{"formula": "RbHf2Se6", "sg": "Immm", "xc": "r²SCAN", "shear modulus G [GPa]": 27, "Young's modulus E [GPa]": 69}
{"formula": "Pr3P2Se", "sg": "P-3m1", "xc": "r²SCAN", "crystal density [g/cm3]": 5.81, "E_hull (compound itself excluded from the hull) [meV atom⁻¹]": -6, "DOS at the Fermi level [per eV per atom]": 0.22}